Computed values

Hf3Pt2PdZnIn2 (Cm), neutral Pd-on-Hf antisite (6-fold site), 27-atom cell, from the pure elements | r2SCAN meta-GGA (remark: doubtful: a label or description may not fit the structure that was computed) | formation energy: 1.6 eV
LuAgSn (P63mc), (10-10) facet, thickness t = 8.0 Å | r2SCAN meta-GGA | mean distance to the nearest neighbour: 2.873 Å | distance between the film's outermost nuclei: 6.792 Å | shortest distance between two atoms: 2.784 Å
Sc2RhPd (Immm) | PET-MAD-S 1.6 (machine-learned potential) | shear modulus (Hill average): 43.42 GPa | Young's modulus (Hill average): 116.5 GPa | elastic constant C11: 181.7 GPa | elastic constant C12: 89.35 GPa | elastic constant C13: 96.05 GPa | elastic constant C33: 175.8 GPa
Ti4AuZn (P4/mmm), W substituting for Ti (next to 8 Ti and 4 Zn), 1 in 16 | N12 | density of states within about 0.4 eV of the Fermi level: 0.937 states/eV per atom
FeSi-type RuSi (P213), Pd substituting for Si, 1 in 16 | HSE12s | calculated gap between filled and empty levels: 0.077 eV
In4Se3S (P-3m1), neutral vacancy on the S sublattice, 48 atoms per supercell, pure elements as reference | SevenNet-l3i5+D3(BJ) (machine-learned potential) | formation energy: 2.1 eV
WMoTe4 (Pmn21) | r2SCAN+D3(BJ) | lattice constant a: 3.495 Å | lattice constant b: 6.293 Å | lattice constant c: 14.16 Å | density: 8.428 g/cm³ | mean distance to the nearest neighbour: 2.738 Å | mean spacing of the layers: 7.078 Å
TaAlN2 (P3m1), (11-20) facet, thickness t = 7.8 Å | DFT (PBEsol) | mean distance to the nearest neighbour: 1.891 Å | distance between the film's outermost nuclei: 6.240 Å | shortest distance between two atoms: 1.813 Å
SiGe (P4122), (001) facet, H-capped slab of thickness 12.5 Å | HISS | electron affinity: 3.5 eV
A15 Mo3Ge (Pm-3n) | optPBE-vdW | density of states within about 0.4 eV of the Fermi level: 0.532 states/eV per atom
Sc6Se2TeS3 (C2) | DFT (PBEsol) | volume: 19 Å³ per atom
Fr2Te3 (Cmc21) | r2SCAN meta-GGA | formation energy: -0.9 eV per atom
HfSnPt2Se8 (C2/m) | rVV10 | density of states within about 0.4 eV of the Fermi level: 0.265 states/eV per atom
MoCr, (010) thin film, roughly 11 Å in thickness, a {110} face of the cubic parent, outermost chromium substituted with tantalum | SOGGA | density of states within about 0.2 eV of the Fermi level: 0.853 states/eV per atom
Y2Cr3Al (R-3m) | PET-OMat-S (machine-learned potential) | volume: 19 Å³ per atom
CrPt4Ni3 (C2/m) | r2SCAN meta-GGA | lattice constant a: 5.407 Å | lattice constant b: 5.408 Å | lattice constant c: 7.811 Å